Computed values

RPBE at r2SCAN's lattice gives a pair made of Si replacing Hf and a native O interstitial (Si<sub>Hf</sub>–O<sub>i</sub>) in baddeleyite-type hafnium oxide (charge state +1, 3-fold coordinated O site, C1 symmetry) a length of the defect's O-O bond of 1.377 Å and an interatomic distance d_Si–O from the defect Si, averaged over 2 adjacent O atoms of 1.760 Å.

DFT (r2SCAN) gives a pair made of a native O interstitial and a native O interstitial (O<sub>i</sub>–O<sub>i</sub>) in cubic indium oxide (q = 0, point group C1) a length of the defect's shortest O-O bond of 1.486 Å, a bond length O-O (the 2nd shortest at the defect) of 1.488 Å and a net spin magnetic moment of 0 Bohr magnetons.